gaseous ScH(NEtMe)2⁺, doublet, rearranged, cation of: bis(ethylmethylamido)hydridoscandium
functional: ωB97X-D3(BJ)
shortest Sc-H distance: 1.804 Å
shortest Sc-N distance: 1.910 Å